[HSE] YCl [R-3m, rhombohedral]: calculated band gap = 0.00 eV
[r²SCAN+rVV10] Pb3SnSiS7 [P63, hexagonal]: density = 5.67 g/cm³, energy above competing phases = 25 meV/atom, cohesive energy = 3.92 eV/atom
[r²SCAN+rVV10] Ca3Tl2Pb7H4 [P4/mmm]: net magnetic moment = 0.00 μB/atom
[r²SCAN] SrPt2Ge2 [P4/nmm, tetragonal]: width of the hyperbolic range of photon energy = 0.00 eV, chroma C* = 13, lightness L* = 82, redness a* = 1, yellowness b* = 13, least plasma energy over polarisations = 2.83 eV